Simulation summary

Compound  Symmetry  Case  Method  Cell volume per atom [Å³/atom]
triclinic ordered In0.5Ga0.5SbO4  P-1  -  SG4  11.6
Fe4ZrSi3  P4/mmm  -  HISS  11.1
NiCuIn4  P4/mmm  -  HSE06  20.3
rhombohedral WTe2  R3m  +3% (0001) biaxial strain  r2SCAN+rVV10  27.1